Crystal	Space group	Method	Result
PdV2Te6	C2/m	DFT-HSE06	largest sphere-integrated V moment magnitude 1.31 Bohr magnetons; largest sphere-integrated Te moment magnitude 0.13 Bohr magnetons
CoAlF5	C2/m	DFT-HSE06	largest sphere-integrated Co moment magnitude 2.62 Bohr magnetons